DFT results

formula  symmetry  method  remark  net spin moment [μ_B/atom]
VCuF4  P21/c, #14  r²SCAN+U  the magnetic order is undecided  0.33
A15 Cr  -  DFT (r2SCAN)  -  0.00
NbOF  P4/mmm  DFT (r2SCAN)  the magnetic order is undecided  0.13
VCrF8  P21/c, #14  r²SCAN+U  -  0.00
V2MoSe6  P63/mmc  vdW-DF-cx  the magnetic order is undecided  0.19
SmLa2Ca8O9  Cmmm, #65  r²SCAN0  4f moments left out  0.09
IrMnCsH6  P21/c, #14  DFT (r2SCAN)  -  0.00
MoFe2O6  Pbcn, #60  DFT (r2SCAN)  -  0.00
La2NbAg  Fm-3m  DFT (r2SCAN)  -  0.00
Au2Co2Se5  P2/m, #10  r²SCAN+rVV10  the magnetic order is undecided  0.04
TaScN2  P63/mmc, #194  DFT (r2SCAN)  -  0.00
Sn2MgY3  P4/mmm, #123  DFT (r2SCAN)  -  0.02